DFT results

## Cs₂NiPo₂(100) in No. 71, d_slab = 7.9 Å
DFT-PBEsol results
computed band gap: 0.00 eV

## ZnPb₃S₃Se in No. 38
HSEsol results
computed band gap: 0.54 eV

## La₂ZnIrO₆(010) in No. 14, d_slab = 11.5 Å
vdW-DF-C09 results
computed band gap: 0.00 eV

## KLiTlSb in R3m, (11-20) surface, 4.7 Å film
DFT-HSE06 results
computed band gap: 1.32 eV

## MgCu₂SiSe₃Te in No. 8
DFT (LDA) results
computed band gap: 0.59 eV

## Mo₄ReS₈Se₂ in No. 8, isolated sheet, 2-layer stack
HSE06+D3(BJ) results
computed band gap: 0.00 eV

## SrAuCuGe₂(100) in No. 119, d_slab = 4.3 Å
DFT-HSE06 results
computed band gap: 0.00 eV

## CsBr₂(110) in No. 139, d_slab = 3.4 Å
DFT-HSE06 results
computed band gap: 3.44 eV

## ZrAuIn in No. 194
DFT-PBEsol results
computed band gap: 0.00 eV

## Ni₂CuAl in No. 119
DFT-HSE06 results
computed band gap: 0.00 eV

## Cd₂OSe in No. 122
HSEsol results
computed band gap: 0.79 eV

## Ta₅RhPt₄(110) in No. 123, d_slab = 7.9 Å
DFT-r2SCAN results
computed band gap: 0.00 eV

## Sr₂TiMoO₆ in No. 123
DFT-HSE06 results
remark: doubtful: a missing or small moment may come from starting with too little spin, or none
computed band gap: 0.00 eV

## Nb₆Mo₅Rh in No. 71
DFT-PBEsol results
computed band gap: 0.00 eV

## ordered LuSe₀.₂₅S₀.₇₅ in No. 221
DFT (LDA) results
computed band gap: 0.00 eV

## SrWO₄, (010) slab, around 12 Å in thickness, indices relative to the ordered structure's axes, outermost O exchanged for S
DFT-r2SCAN results
computed band gap: 2.24 eV

## Ag₂Au₂AsP₃O₈ in No. 6
HSE06+D3(BJ) results
computed band gap: 0.38 eV

## Sr₂As(100) in No. 139, d_slab = 4.8 Å
DFT-PBEsol results
computed band gap: 0.00 eV

## MgLaNS in No. 26
DFT-HSE06 results
computed band gap: 0.87 eV

## MgPd₂Cu in No. 225
DFT-r2SCAN results
computed band gap: 0.00 eV

## Y₃ZnAl₂(101̄0) in No. 164, d_slab = 4.4 Å
DFT-HSE06 results
computed band gap: 0.00 eV

## Hf₃Al₂(100) in No. 136, d_slab = 7.5 Å
HISS results
computed band gap: 0.00 eV

## LaLuO₃(112̄0) in No. 156, d_slab = 5.6 Å
HSE06@PBE results
computed band gap: 4.04 eV
observed: bulk LaLuO3 (perovskite, Pnma): optical gap 5.6 eV

## HfRhSi, (100) slab, ~13 Å thick, outermost Hf replaced by Zr
HISS results
computed band gap: 0.00 eV

## GaAl₂In₃P₃Sb₃ in No. 25
DFT-PBEsol results
computed band gap: 0.00 eV

## GaSn₂Sb(110) in No. 122, d_slab = 6.7 Å
MS-B86bl results
computed band gap: 0.00 eV

## Ce2Pd2Cd in P4/mbm, (100) surface, 3.8 Å film
PBEsol+SOC results
computed band gap: 0.00 eV

## CoNi(112̄0) in No. 187, d_slab = 7.4 Å
BEEF-vdW results
computed band gap: 0.00 eV

## Ta₄Nb₃ in No. 191
DFT-HSE06 results
computed band gap: 0.00 eV

## CuSn4 in P4/nbm
N12 results
computed band gap: 0.00 eV

## GaAlSeS in No. 164
HISS results
remark: doubtful: the cells may differ in a second way, such as a distortion that only some of them made, so their differences needn't come from the stated change
computed band gap: 2.32 eV

## Nb5Ir4Pd in P4/mmm, (101) surface, 11.2 Å film
DFT-HSE06 results
computed band gap: 0.00 eV